Computed values

[HSE06] amorphous InGaZnO4 of low density (5.53 g/cm³), O vacancy holding one H (charge 0; as H on metal; the missing O was bonded to 1 In and 2 Zn; nearest metals Zn at 1.5 Å, Zn at 2.2 Å, In at 2.3 Å, Ga at 3.0 Å and Zn at 3.4 Å) (remark: not checked against measurements; a learned potential made the glass; it may ionize in a larger cell): energy with respect to the mean of the two adjacent charge states (positive means this state is never stable) = 1.04 eV
[HSE06] non-crystalline In–Ga–Zn oxide with [In]:[Ga]:[Zn] = 1:2:1, O vacancy holding one H (charge 0; as H on metal; the missing O was bonded to 2 Ga and 1 Zn; nearest metals Zn at 1.7 Å, Ga at 1.9 Å, Ga at 1.9 Å, Ga at 3.1 Å and Zn at 3.3 Å) (remark: not checked against measurements; a learned potential made the glass; it may ionize in a larger cell): energy with respect to the mean of the two adjacent charge states (positive means this state is never stable) = 1.00 eV
[HSE06] amorphous oxide of Ga and Zn in the atomic ratio 1:1, O vacancy (charge +1; the missing O was bonded to 1 Ga and 2 Zn; nearest metals Ga at 1.5 Å, Zn at 2.1 Å, Zn at 2.2 Å, Ga at 2.9 Å and Ga at 3.2 Å) (remark: not checked against measurements; a learned potential made the glass): energy with respect to the mean of the two adjacent charge states (positive means this state is never stable) = 0.76 eV